DFT results

At the harmonic transition-state theory on optB88-vdW//rev-vdW-DF2 level, the reaction CH3CH2OH* → CH3CHOH* + H* on Ru(0001) precovered with 2.9 PF3 per nm² (1.02 nm² cell) (remark: the same calculation in rev-vdW-DF2 missed its lab check on clean surfaces' barriers) shows a log10 of the forward rate constant in s⁻¹ at 200 °C of 5.5, a log10 of the forward rate constant in s⁻¹ at 300 °C of 6.7, a log10 of the forward rate constant in s⁻¹ at 400 °C of 7.6 and a log10 of the reverse rate constant in s⁻¹ at 300 °C, per site at unit coverages of 6.5.
At the harmonic transition-state theory on optB88-vdW//rev-vdW-DF2 level, Ir(hfac)(CO)2* → Ir(CF3C(O)CC(CF3)O)(CO)2* + H* on Ir(211) at 2.2 Si per nm² precoverage (1.82 nm² cell, hfac: hexafluoroacetylacetonate) (remark: the same calculation in rev-vdW-DF2 missed its lab check on clean surfaces' barriers; may be too fast, as any rise to the separated fragments isn't counted) shows a log10 of the forward rate constant in s⁻¹ at 200 °C of 5.6, a log10 of the forward rate constant in s⁻¹ at 300 °C of 7.0, a log10 of the forward rate constant in s⁻¹ at 400 °C of 8.0 and a log10 of the reactive sticking coefficient at 300 °C of 0.0.
At the harmonic transition-state theory on rev-vdW-DF2 level, CH2C(O)CHC(CH)O* dissociation to CH2C(O)CHC(C)O* + H* at the (100) surface of rhodium (remark: this method missed its lab check on barriers) shows a log10 of the forward rate constant in s⁻¹ at 200 °C of 8.2, a log10 of the forward rate constant in s⁻¹ at 300 °C of 9.2, a log10 of the forward rate constant in s⁻¹ at 400 °C of 9.9 and a log10 of the reverse rate constant in s⁻¹ at 300 °C, per site at unit coverages of 6.7.
At the harmonic transition-state theory on RPBE//rev-vdW-DF2 level, the decomposition of surface-bound (CH3)3CNH2 to surface-bound CH3C(CH2)(CH3)NH2 and H on Mo(110) with 8.0 coadsorbed Cl atoms per nm² (surface cell area 1.12 nm²) (remark: the layer rearranges into a higher form than its reference, and a lower one may exist; the barrier may be too high, as the path starts above the reactants' lowest state; may be too fast, as any rise to the separated fragments isn't counted; the reactant is unbound in this method, so this means little) shows a log10 of the forward rate constant in s⁻¹ at 200 °C of -7.5, a log10 of the forward rate constant in s⁻¹ at 300 °C of -4.2 and a log10 of the forward rate constant in s⁻¹ at 400 °C of -1.8.